DFT results

formula	symmetry	system	functional	remark	result
the reaction Ti(N(CH3)2)* → Ti* + N(CH3)2* on Si/Ti-terminated Ti5Si3(0001)	-	-	harmonic transition-state theory on RPBE//rev-vdW-DF2	its magnetic state may differ from rev-vdW-DF2's; the program warned about an electronic state	log₁₀(k_−1/s⁻¹), reverse step, per site with θ = 1 for each reacting adsorbate, T = 300 °C 9.4
S at the symmetric Σ5 (310)[001] tilt GB in Mo (bcc)	-	interstitial, 3.19 solute atoms per nm²	r2SCAN + Landauer transport	this method missed its lab check on pure metals' clean boundaries; the solute changed the boundary's structure; may not be converged	solute-induced increase in specific grain boundary resistance 0.25 fΩ m²; RA product 0.918 fΩ m²; mean reflection coefficient for electrons 53.0 %; area-normalized Landauer conductance 0.5771 ×10¹⁵ S/m²
CoCp(CO)2 adsorbed on 4H-SiC(0001), with one OH on each top Si atom	-	coverage 1.02 per nm², intact	rev-vdW-DF2//r2SCAN+rVV10	not checked against measurements; an idealized termination	adsorption energy (negative if bound) -0.48 eV
quartz (silica)	P3221, #154	tellurium-for-oxygen substitution, net spin 1 μB at charge +1 and 0 μB at charge 0	HISS	such values missed their lab check	emission linewidth at 0 K for electron capture by the +1 charge state 0.60 eV; photoluminescence linewidth at 0 K for recombination of a valence-band hole with the defect in charge state 0 0.59 eV